Computed values

tetragonal Zr8CoNiGa2 (P422, tetragonal) | HSE06 | calculated band gap: 0.00 eV
orthorhombic Cs3Na6SbAs2O12 (I222, orthorhombic) | M05-2X | calculated band gap: 7.79 eV
cubic Kr (Fm-3m, cubic), external pressure of 2 GPa | HSE06+D3 | calculated band gap: 8.85 eV; vs experiment: Kr (solid, Fm-3m) at ambient pressure: band gap = 11.61 eV
rhombohedral EuHg (R-3m, rhombohedral) | mBEEF | calculated band gap: 0.00 eV
NiPS3 (C2/m), +1% uniaxial strain along [100] | HSEsol | calculated band gap: 2.67 eV; vs experiment: unstrained NiPS3 (monoclinic, C2/m): optical gap = 1.6 eV
tetragonal MgMnSe2 (P-4m2, tetragonal), external pressure of 1.5 GPa | QSGW | calculated band gap: 3.57 eV
rhombohedral Ge2S3H2 (R-3, rhombohedral), biaxially strained by +1.5% in the (0001) plane | rev-vdW-DF2 | calculated band gap: 2.10 eV
C18H8Se4 (P21/c) | HSE06+D3 | calculated band gap: 2.55 eV